CuRuMo2 [P4mm]
functional: rev-vdW-DF2
density of states within about 0.4 eV of the Fermi level: 0.963 states/eV per atom

CaAg2GaS4 [I-42m], Te substituting for S, 1 in 16
functional: MACE-MPA-0 (machine-learned potential)
substitution energy: 0.51 eV

TaSeS [Pm]
functional: mTASK
remark: doubtful: the cells may differ in a second way, such as a distortion that only some of them made, so their differences needn't come from the stated change
density of states within about 0.4 eV of the Fermi level: 0.449 states/eV per atom

Cu2Rb3CsP2 [Pm], Cs-site Ba, substituted fraction x = 1/4
functional: DFT-PBEsol
remark: doubtful
substitution energy: -0.04 eV